{"compound": "an O vacancy near the interface of amorphous Al2O3 on ZnO(11-20)", "system": "0.6 Å into the ZnO from interface 2, at a site bonded to 1 Al + 3 Zn", "method": "TASK", "remark": "one site in one model; a metastable level in HSE06; the same calculation in HSE06 missed its lab check", "transition level above valence band of ZnO (+2/+1) [eV]": 2.02, "transition level above valence band of ZnO (+1/0) [eV]": 1.32}